First-principles data

In3GaSe4 in P3m1, -1% uniaxial strain along [11-20] by PBE+D3(BJ) -> hole eff. mass (directional harmonic avg.) 0.137 m_e, elastic strain energy 0.547 meV atom⁻¹, longitudinal stress in uniaxial tension (+) or compression (−) -0.611 GPa
Al4Cu2Ni3Pt in P3m1, trigonal by PET-OMat-S (machine-learned potential) -> mean atomic volume 14.0 Å3/atom
Al3CuEr2 in R-3m, rhombohedral, +0.8% axial strain in the [0001] direction by DFT (LDA) -> net magnetic moment μ 0.81 Bohr magnetons per atom
PdRuGe2 in P21, monoclinic by DFT (LDA) (remark: doubtful) -> average DOS within approximately ±0.2 eV of the Fermi level 0.178 states/eV per atom